Calculated properties

Crystal, Symmetry, Case, Method, Result
rhombohedral P1 Sc1 Se1 Zr1, "R3m, rhombohedral", -, r2SCAN meta-GGA, unit cell dimension a 3.722 Å; lattice parameter c 19.72 Å; calculated density 5.184 g cm⁻³; mean nearest-neighbour distance 2.637 Å
rhombohedral Cd2 Hg3 Se5, "R3m, rhombohedral", -, r2SCAN meta-GGA, lowest optical phonon frequency at Γ (imaginary shown as negative) 17.18 cm⁻¹
orthorhombic Al1 Cu3 Zn2, "Cmmm, orthorhombic", -, DFT (PBEsol), bulk elastic modulus 137 GPa
cubic Li2 O1, "Fm-3m, cubic", [110] axis strained uniaxially by +2.4%, PET-OMAD-S (machine-learned potential), E(ε) − E(0) 2.031 meV/atom; stress along the uniaxial loading direction (positive for tension) 3.357 GPa